Calculated properties

1. Hf3PdSi3 (C2/m): r2SCAN meta-GGA mass per unit volume 10.34 g/cm^3, mean NN distance 2.520 Å, lattice constant a 10.04 Å, b 3.866 Å, unit cell dimension c 12.78 Å, lattice angle β of the conventional cell 110.0 °
2. A15 Ti₃Ir, +1% axial strain in the [001] direction: r2SCAN meta-GGA mass per unit volume 8.938 g/cm^3, mean NN distance 2.567 Å, minimum distance from Ti to its nearest neighbors 2.483 Å, maximum first-shell bond length around titanium 3.076 Å, average lateral strain -0.463 %
3. O₂IF (Cc): HSE06+D3 mass per unit volume 4.560 g/cm^3, mean NN distance 1.809 Å, b 5.844 Å, unit cell dimension c 5.570 Å, lattice angle β of the conventional cell 105.3 °, mean distance d_avg of the 2 nearest atoms from the I site 1.776 Å
4. C16H16N2Te4 (P-1): r2SCAN+D3(BJ) mass per unit volume 2.650 g/cm^3, mean NN distance 1.238 Å, lattice constant a 6.543 Å, b 7.995 Å, unit cell dimension c 9.654 Å, mean first-shell distance ⟨R⟩ for the Te site 2.081 Å
5. B1 RbF, -2% axial strain in the [110] direction: DFT (PBEsol) mass per unit volume 3.965 g/cm^3, mean NN distance 2.791 Å, minimum distance from F to its nearest neighbors 2.791 Å, maximum first-shell bond length around fluorine 2.809 Å, average lateral strain 0.649 % [observed: unstrained RbF (rock salt, Fm-3m): density = 3.843 g/cm³ (polycrystal)]
6. Mg₂Ge₂As₃P (C2): r2SCAN meta-GGA mass per unit volume 3.899 g/cm^3, mean NN distance 2.427 Å, lattice constant a 12.42 Å, b 5.927 Å, unit cell dimension c 5.885 Å, lattice angle β of the conventional cell 117.8 °
7. Pb₃Hg₃S₂Se₄ (Cm): r2SCAN meta-GGA mass per unit volume 6.977 g/cm^3, mean NN distance 2.692 Å, lattice constant a 16.01 Å, b 4.373 Å, unit cell dimension c 10.92 Å, lattice angle β of the conventional cell 92.75 °
8. HfCoIn₅ (P4/mmm): r2SCAN meta-GGA mass per unit volume 9.303 g/cm^3, mean NN distance 2.793 Å, lattice constant a 4.466 Å, unit cell dimension c 7.262 Å, mean distance d_avg of the 8 nearest atoms from the Co site 2.660 Å
9. KIF (I4/mmm): r2SCAN meta-GGA mass per unit volume 3.687 g/cm^3, mean NN distance 2.584 Å, lattice constant a 4.025 Å, unit cell dimension c 20.58 Å, mean distance d_avg of the 5 nearest atoms from the K site 2.799 Å
10. BaLaKS3 (Cmcm): r2SCAN meta-GGA (remark: doubtful: the cell's symmetry or starting geometry may have kept it from a lower structure) mass per unit volume 2.144 g/cm^3, mean NN distance 2.965 Å, lattice constant a 4.426 Å, b 23.94 Å, unit cell dimension c 12.04 Å, mean distance d_avg of the 4 nearest atoms from the K site 3.135 Å
11. KGaBr₆ (P1): r2SCAN meta-GGA mass per unit volume 3.245 g/cm^3, mean NN distance 2.498 Å, lattice constant a 6.353 Å, b 6.653 Å, unit cell dimension c 7.336 Å, mean distance d_avg of the 10 nearest atoms from the K site 3.634 Å
12. Na₂CdSiSe₄ (I4̄2m): DFT (PBEsol) mass per unit volume 3.767 g/cm^3, mean NN distance 2.467 Å, lattice constant a 5.732 Å, unit cell dimension c 13.48 Å, mean distance d_avg of the 4 nearest atoms from the Na site 2.825 Å